Computed values

With GFN1-xTB (tight binding), we obtain for a neutral $\mathrm{V_{C}}$ center in Si$_{2}$CGe in R3m (28-atom cell) an average DOS within approximately ±0.4 eV of the Fermi level of 0.269 states/eV per atom. Calculations on a neutral $\mathrm{C_{i}}$ center in body-centered cubic tantalum metal (32-atom cell) with DFT-PBE yield an average DOS within approximately ±0.4 eV of the Fermi level of 1.103 states/eV per atom. With PW91, we obtain for a $\mathrm{W_{Nb}}$ center in TaNb$_{2}$N$_{3}$ in P$\bar{6}$m2 (1 in 8) (remark: doubtful: the average over energy may be far from the value at the Fermi level itself, and can even change the other way) an average DOS within approximately ±0.4 eV of the Fermi level of 0.097 states/eV per atom. Calculations on a $\mathrm{Fe_{Pt}}$ center in Mg$_{2}$PtSi in P6$_{3}$/mmc (1 in 8) with DFT-PBE yield an average DOS within approximately ±0.4 eV of the Fermi level of 0.192 states/eV per atom. Calculations on a sheet of VSSe with rSCAN yield an average DOS within approximately ±0.4 eV of the Fermi level of 0.459 states/eV per atom, a spin polarization near E$_{F}$ of 65.48 % and a highest spin magnetic moment among all atomic sites of 1.162 μ_B. With SCAN, we obtain for a neutral $\mathrm{H_{i}}$ center in InBP$_{2}$ in R3m (28-atom cell) an average DOS within approximately ±0.4 eV of the Fermi level of 0.176 states/eV per atom. Calculations on AgCuSn in I4/mmm with DFT-PBEsol yield an average DOS within approximately ±0.4 eV of the Fermi level of 0.333 states/eV per atom. Calculations on La$_{2}$TiMoN$_{4}$ in P$\bar{6}$m2 with DFT (LDA) yield an average DOS within approximately ±0.4 eV of the Fermi level of 0.250 states/eV per atom.